- amorphous InGaZnO4 of low density (5.24 g/cm³), In atom (bonded to 4 O and 1 H; to 5 O without the defect; 2.09 Å from the defect) at an O vacancy holding one H (charge -1; as H on metal; the missing O was bonded to 1 In and 2 Zn; nearest metals In at 1.7 Å, Zn at 1.8 Å, Zn at 1.9 Å, Zn at 2.5 Å and Zn at 3.2 Å): LAK on r2SCAN geometries (remark: such values missed their lab check, which had only other elements; a learned potential made the glass; metals trap two of the electrons, and in HSE06 such forms are almost never as stable as charge +1) quadrupole coupling C_Q of ¹¹⁵In -223 MHz